KLi2AcBi2 in P-3m1, Pd substituting for Li, 1 in 8
functional: rev-vdW-DF2
remark: doubtful: it includes the strain energy of another functional's geometry
substitution energy: 0.6 eV